rutile GeO2, interstitial Au diffusion, path: the lowest for long-range travel along one line, charge +3 by DFT-r2SCAN (remark: not checked against measurements) -> ΔP_min, lowest principal value of the transition-state elastic dipole tensor less the orientational average of the ground-state one (P > 0 for expansion) -26.8 eV, middle principal value of the elastic dipole difference between the transition state and the orientational average of the ground state, positive for expansion 10.1 eV, ΔP_max, largest principal elastic dipole of the transition state after subtracting the orientation-averaged ground-state dipole (positive for dilatation of the crystal) 10.1 eV
alpha-Bi2Te3, Br_Te center, at the 3a Wyckoff position with 6 Bi nearest neighbours, average distance 3.27 Å by r2SCAN+rVV10 -> bromine Bader net charge at a total defect charge of +1 -0.64 e
Si0.5Ge0.5(100)-(2×1), with one H on each dimer atom, reaction Si-H* + Ti(NMe2)4 → Si-Ti(NMe2)3* + HNMe2 (ligand exchange on a hydrogen-ended surface), 1.22 nm² cell by ωB97M-V//r2SCAN+rVV10 (remark: not checked against measurements; a lower path may exist; one random arrangement of the alloy; the saddle covers only part of the step) -> activation energy with respect to the adsorbed reactant 0.82 eV, E_TS − E(separated reactants) 0.06 eV, E_b,rev referenced to the adsorbed products 0.35 eV, overall reaction barrier, maximum energy rise from any state to a subsequent state, including product desorption 0.82 eV
bare (111) surface of cubic bixbyite Y2O3, surface Y atom (bonded to 5 O, and to C of the adsorbate; 0.9 Å below the adsorbate-free surface's top heavy atom) beside reacted SiMe3Cl (split into C3H9Si (on O and Y) and Cl (on Y)), surface concentration Γ = 0.52 nm⁻² by r2SCAN ΔSCF on r2SCAN+rVV10 geometries (remark: its lab check passed, but had no case like this; its calibration, in a metal, may not carry over; other products may be lower; less sure for a transition metal in a compound) -> BE(Y 3d5/2) relative to E_vac of the surface prior to adsorption (single-line experimental calibration) 161.16 eV
am-HfO2 with a surface OH concentration of 6.7 per nm², W atom (in Cl5W; bonded to 5 Cl, and to O of the surface) of reacted WCl6 (split into Cl5W (on Hf and O) and Cl (on Hf)), surface concentration Γ = 0.84 nm⁻² by r2SCAN ΔSCF on r2SCAN+rVV10 geometries (remark: not checked against measurements; one small patch, and a learned potential made the glass; other products may be lower; less sure, as electrons probably drifted into a level that the hole pulls down; less sure for a transition metal in a compound) -> shift in W 4f7/2 core ionisation energy relative to tungsten attached to 6 Cl in WCl6 gas -2.38 eV, screening contribution to the W 4f7/2 binding energy shift with respect to W bound to 6 Cl atoms in gaseous WCl6 -1.10 eV
wurtzite GaN (P63mc), B on Ga's site next to Mn on Ga's site, charge +2, Cs symmetry, local vibrational mode: the highest of 8 found about its light atoms by DFT-r2SCAN -> harmonic vibrational frequency 926 cm^-1, harmonic LVM frequency for ¹⁰B instead of ¹¹B at the defect B site 957 cm^-1
Ag(111) (clean surface), ordered monolayer of the phosphonic acid C6H2F5O3P (R-PO(OH)2 → RPO3H* + ½ H2, R = pentafluorophenyl), 1-molecule cell, 2.78 molecules/nm² by r2SCAN+rVV10 on rev-vdW-DF2 geometries (remark: this kind of calculation missed its lab check; such changes were mostly too negative) -> overlayer-induced change in work function ΔW 0.72 eV
Rh(C2H4)2(acac) adsorbed on Rh(111) precovered with 1.3 acac per nm², 1.57 nm² cell, acac: acetylacetonate by RPBE//rev-vdW-DF2 (remark: the same calculation in rev-vdW-DF2 missed its lab check on clean surfaces) -> adsorption energy (negative values indicate binding) 1.06 eV
zinc-blende GaAs (F-43m), As on Ga's site next to Ga on As's site, charge -1, spin 1/2, about C3v symmetry, nucleus: Ga with 4 As at 2.45 to 2.46 Å, 6.11 Å from the atom with the most spin, mean of 6 alike by DFT-HSE06 (remark: this charge is never the stable one) -> ∫(ρ↑ − ρ↓) dV over the atom's Voronoi cell 0.009 electrons, spin-up minus spin-down s occupation in the atom's PAW sphere 0.004 electrons, PAW-sphere p spin population of the atom 0.004 electrons
Q³ α-cristobalite SiO2(101) surface (4.9 SiOH nm⁻²), band of the torsion of OH bonded to Si (mixed with the C-C stretch of CH3 bonded to C; one mode per cell) at the reacting site after the step O-HfCl3* + tBuOH → O-HfCl2(OtBu)* + HCl (earlier: HfCl4 binds at O-H and loses Cl as HCl), in-plane cell area of 1.6 nm² by r2SCAN+rVV10 (remark: such values missed their lab check in r2SCAN+rVV10; the product may have lower forms) -> harmonic frequency 810 cm^-1
the reaction Zr(CH3)CpCl2* + H* → ZrCpCl2* + CH4* on Al-terminated D023-ZrAl3(110) by rev-vdW-DF2 (remark: this method puts whole depositions too far uphill) -> reaction energy with each species adsorbed separately -0.61 eV
gaseous Fe(acac)3, name: tris(acetylacetonato)iron by G0W0@ωB97X-D3(BJ)//ωB97X-D3(BJ) (remark: not checked against measurements) -> E_B of occupied level 19 (numbered from the HOMO, degenerate levels grouped) 14.0 eV, E_B of occupied level 20 (numbered from the HOMO, degenerate levels grouped) 14.2 eV, E_B of occupied level 21 (numbered from the HOMO, degenerate levels grouped) 14.3 eV, E_B of occupied level 22 (numbered from the HOMO, degenerate levels grouped) 14.6 eV, E_B of occupied level 23 (numbered from the HOMO, degenerate levels grouped) 14.6 eV, E_B of occupied level 24 (numbered from the HOMO, degenerate levels grouped) 14.7 eV
a-InZnO (In:Zn = 1:1), O atom (bonded to 1 In and 2 Zn; 3.56 Å from the defect) at an O vacancy (charge +2; the missing O was bonded to 1 In and 2 Zn; nearest metals Zn at 2.0 Å, In at 2.1 Å, Zn at 2.4 Å, Zn at 3.4 Å and Zn at 3.4 Å) by HSE06 on r2SCAN geometries (remark: such values missed their lab check; a learned potential made the glass; includes a lasting rearrangement of the glass) -> C_Q(¹⁷O) 5.03 MHz
bare 2×2-reconstructed Si(111) containing adatoms and rest atoms, following iodine adsorption to 5.2 × 10¹⁴ cm⁻², surface area of 1.53 nm² per cell by r2SCAN+rVV10 (remark: a rebuilt layer, which a real surface needn't reach; from a provisional projection) -> average I–Si ICOHP of added I bonded to 1 Si -5.15 eV, mean BO(I–Si) by ICOBI, added I bonded to 1 Si 0.92
wurtzite AlN, Ag_Al center, charge 0, spin 1, about C1 symmetry, nucleus: Al with 4 N at 1.87 to 1.89 Å, 1.87 Å from the atom with the most spin, the lower in axial coupling's size of 2 such by r2SCAN on HSE06 geometries -> ²⁷Al quadrupolar coupling constant -2.66 MHz, ∫(ρ↑ − ρ↓) dV over the atom's Voronoi cell -0.001 electrons
V_O near the a-HfO2/1L-WSe2 interface, 4-coordinate site (bonded to Hf) in a-HfO2, 5.2 Å away from interface 1, electron chemical potential at the single-layer WSe2 VBM, O2 molecules as reservoir by r2SCAN+rVV10 (remark: one site in one model; a nearby site is lower; a lower state of another sort isn't counted; a lower structure may be missing; not checked against measurements) -> defect formation energy in charge state +2 4.54 eV